Computed values

| Formula | System | Method | Remark | Result |
|---|---|---|---|---|
| vacuum-separated ZrO₂ (010) slab containing 6 cation planes and constructed from the non-centrosymmetric orthorhombic structure (space group Pca2_1) | polar c axis, 1×2 supercell, clean surfaces | PBEsol on r2SCAN+rVV10 geometries | not checked against measurements; it may have no barrier to the lower form; only metastable | surface energy σ (mean of both faces) 1.70 J m-2; relative energy ΔE referenced to monoclinic P21/c bulk 525.2 meV per cation; magnitude of the vacuum-level step across the film 0.66 eV |
| isolated slab with 5 metal-atom layers built from bulk antipolar Pbca Hf₀.₅Zr₀.₅O₂ in the (211) orientation | uncapped, strained -3% along both in-plane axes, Hf and Zr each occupying every other cation plane, face indexed on a 10.0 × 5.2 × 5.1 Å lattice | one-shot HSE06 on r2SCAN+rVV10 orbitals and geometries | not checked against measurements | surface energy σ (mean of both faces, relative to the equally strained crystal) 1.01 J m-2; excess energy over the strain-free bulk monoclinic polymorph (P21/c) 407.9 meV per cation; excess energy of the equally strained parent bulk over the zero-strain bulk monoclinic polymorph (P21/c) 140.7 meV per cation |
| a free-standing (001) film of 6 cation layers cut from tetragonal (P42/nmc) HfO2 | indexed on a 3.6 × 3.6 × 5.2 Å cell, with 1 × (O replaced by 2 Cl) on each face per 25 Å² cell | r2SCAN+rVV10 | not checked against measurements; it may have no barrier to the lower form; only metastable | surface energy σ (mean of both faces, relative to the crystal and free HCl and H2O at 0 K) 1.54 J m-2; formation energy relative to bulk monoclinic P21/c and gas-phase HCl and H₂O at 0 K 536.4 meV per cation; energy relative to the most stable structure found for this film 235 meV per cation; magnitude of the vacuum-level step across the film 0.00 eV |
| C2/m β-Ga₂O₃ as a free-standing (010) film of 10 cation layers | indices referred to a 12.2 × 3.0 × 5.8 Å cell, in-plane lattice parameters optimized, as-cut areas used, clean surfaces | PBEsol on r2SCAN+rVV10 geometries | not checked against measurements | surface energy σ (mean of both faces) 1.33 J m-2; energy above bulk β (C2/m) 286.9 meV per cation; magnitude of the vacuum-level step across the film 0.00 eV |